First-principles data

## sodium orthoniobate (Na3NbO4) (P2/c)
r2SCAN results
average Na Bader charge: 0.87 e
average Nb Bader charge: 2.79 e
average O Bader charge: -1.35 e